Calculated properties

When the elementary step CH2OH* + * → CHOH* + H* on Rh(211) is calculated with harmonic transition-state theory on RPBE//rev-vdW-DF2, the log10 of the forward rate coefficient in s⁻¹ at 200 °C is 12.2, the log10 of the forward rate coefficient in s⁻¹ at 300 °C is 12.4, the log10 of the forward rate coefficient in s⁻¹ at 400 °C is 12.5 and the log10 of the backward rate constant in site⁻¹ s⁻¹ at 300 °C and unit coverages is 7.6. We ran DD-PBE0 on oxygen vacancy in amorphous indium–gallium–zinc oxide (In:Ga:Zn atomic ratio 3:2:1) (structure 1, 174 atoms per cell) (remark: a learned potential made the glass; not checked against measurements; the highest saddle's energy is only estimated) and found that its long-range migration barrier from the lowest-energy site, charge state +2 is 1.56 eV. When the gas-phase reaction GaCl2(NH2) → GaCl(NH2) + Cl is calculated with CCSD(T)//PBE0-D3(BJ) (remark: not checked against measurements), the reaction enthalpy for bond cleavage at 298 K is 423.3 kJ mol⁻¹. We ran PBE0-D3(BJ)//ωB97X-D3(BJ) on the gas-phase ion-pair dissociation e⁻ + SOBr2 → SBr2⁺ + O⁻ + e⁻ (remark: not checked against measurements) and found that its thermodynamic threshold (T = 0 K) is 11.87 eV. We ran r2SCAN meta-GGA on a Ga atom (neighbours O at 1.83, 1.85, 1.87 and 1.87 Å; nearest metal Zn at 2.87 Å; 2.39 Å from the defect) at interstitial H (charge +1; as a hydroxyl; nearest metals Ga at 2.4 Å, Zn at 2.7 Å, In at 2.7 Å, Ga at 2.8 Å and In at 3.0 Å) in amorphous indium gallium zinc oxide with an atomic ratio of In:Ga:Zn = 1:2:1 (remark: not checked against measurements; a learned potential made the glass; without the cell's charged background, about 0.2 eV higher per unit of positive charge; with the core hole its sign may differ) and found that its initial-state Ga 1s core-level binding energy shift relative to the Ga average in the defect-free film is 0.84 eV and its change in the atom's initial-state Ga 1s binding energy on introducing the defect is 0.62 eV. When an H atom (neighbours Zn at 1.61 Å (which has 4 O), Zn at 1.77 Å (4 O); nearest O at 2.41 and 2.44 Å) at interstitial H (charge -1; as H on metal; nearest metals Zn at 1.6 Å, Zn at 1.8 Å, In at 2.7 Å, In at 2.7 Å and Zn at 3.2 Å) in amorphous InGaZnO4 is calculated with r2SCAN meta-GGA (remark: such values missed their lab check, which had only other elements; a learned potential made the glass; usually not the lowest form at this charge; includes a lasting rearrangement of the glass), the ²H C_Q is 0.063 MHz and the quadrupole asymmetry parameter η is 0.31. When the gas-phase electron-impact dissociative ionization e + SiOF(OH) → SiF(OH)⁺ + O + 2e is calculated with PBE0-D3(BJ)//ωB97X-D3(BJ) (remark: not checked against measurements), the thermodynamic threshold (T = 0 K) is 15.10 eV. We ran r²SCAN+rVV10 on rescaled rev-vdW-DF2 geometries on one B-for-Si substitution 3.0 Å deep in NiSi2(111) with Si termination (remark: the same calculation in rev-vdW-DF2 missed its lab check on pure metals) and found that its energy change on replacing one silicon atom with boron drawn from gaseous BH3 less 3/2 H2, the removed atom going to solid silicon is 0.51 eV and its energy of segregation from the corresponding site 4.6 Å deep to this site (negative if favorable) is 0.05 eV. When the Si-terminated fluorite CoSi2(111) / B20 CoSi(001) junction (written bottom/top, 5:3 surface unit cells matched, mismatch strain up to 2.5%, each crystal twisted by 7° from the previous one (close-packed rows)) is calculated with r²SCAN + Landauer transport (remark: this method missed its lab check on sharp joins of pure metals; an idealized interface; sensitive to the cell, as the crystal has few channels), the spin-up specific resistance is 67.5 fΩ m² and the RA_↓ is 46.5 fΩ m². We ran r²SCAN + transition-state theory with a kT/h prefactor on a near-interface Ga dangling bond backed by three N, SiO2 on the polar faces of Al0.25Ga0.75N (0.6 Å into the Al0.25Ga0.75N from interface 1, the metal face, (0001), of Al0.25Ga0.75N against SiO2, total charge +1, reaction: Ga-H + H on an anion → bare Ga + H2) (remark: one path at one site in one model; the reactants have a lower arrangement; not checked against measurements) and found that its log10 of the zero-point-energy-corrected forward reaction frequency in Hz (s⁻¹) at 125 °C is 10.5 and its log10 of the zero-point-energy-corrected forward reaction frequency in Hz (s⁻¹) at 400 °C is 11.7. We ran DFT (PBEsol) on the band of the Si-Si stretch of SiH3 bonded to Si (mixed with the motion of the slab's own bonds; 2 modes per cell) at the reacting site after the step Si2H6(g) → SiH3* + SiH3* (at the two atoms of one dimer (bare Si and bare Si)) on Si0.25Ge0.75(001)(2×1) with chemisorbed H on all spectator sites (supercell cross-section 2.5 nm²) (remark: the product may have lower forms) and found that its intensity-weighted average harmonic wavenumber is 450 cm^-1. When an In atom (bonded to 4 O at 2.12 to 2.36 Å and 1 Si at 2.65 Å; 1.9 Å from the defect's centre; 1.1 Å into the amorphous InGaZnO4 from the interface) at an O vacancy (charge 0; 0.4 Å into the amorphous SiO2 from the interface) in a stack of simulation model 2 of a non-crystalline SiO2 layer over non-crystalline InGaZnO4 is calculated with HSE06 ΔSCF (remark: atoms' shifts narrowly missed their lab check; one small model of the interface; includes a wider rearrangement of the stack), the ΔE_B(In 3d) referenced to the average line position inside the a-InGaZnO4 layer without the defect is -0.03 eV. When the aqueous cleavage of the Si-O bond of Si(OSiH3)F2-OSiH3 (a cluster model of SiO2) by water (helped by H3PO4) (3 further explicit waters, etchant at 1 mol/L, associative path) is calculated with r²SCAN-D4/SMD//B3LYP-D4 (remark: this method missed its lab check), the Gibbs free energy of the reactant complex relative to the separated reactants at 25 °C is 17.4 kJ mol⁻¹, the G_rel of the 1st TS (forming Si–O bond, 25 °C, zero at separated reactants) is 44.5 kJ mol⁻¹, the ΔG of the first intermediate (adduct) vs. separated reactants at 25 °C is 38.6 kJ mol⁻¹, the relative Gibbs energy of the adduct INT2 (25 °C, separated reactants as zero) is 36.2 kJ mol⁻¹, the Gibbs free energy of the third intermediate (adduct) relative to the separated reactants at 25 °C is 47.6 kJ mol⁻¹ and the product-complex free energy at 25 °C, referenced to the free reactants is 29.3 kJ mol⁻¹. When an isolated slab of 10 cation layers cut parallel to the (010) plane of β-Ga2O3 (space group C2/m) (Miller indices referred to a 12.2 × 3.0 × 5.8 Å cell, 3 HF adsorbed per 69 Å² surface cell on each side) is calculated with r²SCAN+rVV10 (remark: not checked against measurements), the mean Bader charge of the cations in cation layer 1, counted inward from the surface and averaged over the two faces is 1.95 e, the mean Bader charge of the cations in cation layer 2, counted inward from the surface and averaged over the two faces is 1.96 e, the mean Bader charge of the cations in cation layer 3, counted inward from the surface and averaged over the two faces is 1.95 e, the mean Bader charge of the cations in cation layer 4, counted inward from the surface and averaged over the two faces is 1.96 e and the mean Bader charge of the cations in cation layer 5, counted inward from the surface and averaged over the two faces is 1.95 e. We ran r2SCAN meta-GGA on H trapped at a vacancy of C in HfC (Fm-3m) (H next to 6 Hf) and found that its lowest of the three local vibrational mode energies of H (host atoms fixed) is 92 meV, its intermediate ħω of the three localized H modes in a rigid host lattice is 92 meV and its vibrational quantum hν of H in a rigid host (stiffest of three modes) is 92 meV. When carbon at an interstitial site in monoclinic zirconium oxide (P21/c) (charge +1, spin 1/2, about C1 symmetry, nucleus: Zr with 7 O at 2.08 to 2.24 Å and 1 C at 2.39 Å, 2.39 Å from the atom with the most spin) is calculated with DD-PBE0 on HSE06 geometries (remark: this charge is never the stable one; the isotropic part is numerically unsure by about 3 MHz; the isotropic part lacks core polarization), the a_iso(⁹¹Zr) is 27.2 MHz.